AuSr2 (Pnnm, No. 58), neutral gold vacancy defect (VAu), 24-atom cell / PBEsol / density of states within about 0.4 eV of the Fermi energy: 0.703 states/eV per atom
B5SbAs4 (R3m, No. 160) / r2SCAN / calculated smallest direct gap: 1.892 eV
MgBaAsH (P4/nmm, No. 129), (1 0 0) face, 11.0 Å film / BEEF-vdW / surface energy γ: 0.77 J/m2
NiCo2Rb2S4 (Fmmm, No. 69), (1 1 0) face, 7.3 Å film / PBEsol / largest local magnetic moment (spin contribution): 1.341 μB
Ga2Ti (I41/amd, No. 141), (0 0 1) face, 12.1 Å film / HSEsol / density of states within about 0.2 eV of the Fermi energy: 0.290 states/eV per atom
Na2KSb (Fm-3m, No. 225) / HSE06 (remark: doubtful: it includes the strain energy of another functional's geometry) / E_form: -0.51 eV per atom
MoFe2Pt3 (P4/mmm) / PBEsol / lowest zone-centre optic mode frequency (negative when imaginary): 66.18 1/cm
Al8La3Sr (P3m1, No. 156) / rSCAN / density of states within about 0.4 eV of the Fermi energy: 0.572 states/eV per atom
Ga2Au2MgSr (P-3m1, No. 164), (10-10) face, 15.4 Å film / LDA / density of states within about 0.2 eV of the Fermi energy: 0.478 states/eV per atom
MoTa (P4/nmm, No. 129) / LDA / density of states within about 0.2 eV of the Fermi energy: 0.657 states/eV per atom
NaTaN2 (I-42d) / PET-MAD-S 1.6 (machine-learned potential) / E_form: -1.11 eV per atom
ZnCdMg2Se4 (P3m1, No. 156), neutral cadmium vacancy defect (VCd), 32-atom cell / AK13 (remark: doubtful: the moment doesn't fit the electron count, so bands are partly filled on this k-mesh) / net spin magnetic moment per cell: 1.553 μB / largest local magnetic moment (spin contribution): 0.262 μB
Pt5GaBi (P4/mmm) / TM / density of states within about 0.4 eV of the Fermi energy: 0.413 states/eV per atom
arsenopyrite-type RhP2 (P21/c, No. 14), (1 0 0) face, 5.3 Å film / HSE06 (remark: doubtful: it includes the strain energy of another functional's geometry) / surface energy γ: 1.36 J/m2
Al2Cu7Co (Pm, No. 6) / PET-OMat-S (machine-learned potential) / arithmetic mean of the Voigt and Reuss shear moduli: 44.98 GPa / E_Hill: 121.1 GPa / maximum zone-centre phonon frequency ω_max of the modelled cell: 441.2 1/cm / ΔH_mix relative to Cu4Al (R-3m) and Co4Al (R-3m): 15.74 meV/atom / Poisson's ratio from the Hill-averaged bulk and shear moduli: 0.346 / longitudinal wave velocity of the polycrystalline aggregate: 5.045 km/s
NiPd2 (C2/m, No. 12), (1 0 0) face, 9.8 Å film / MEAM (force field) / surface energy γ: 1.64 J/m2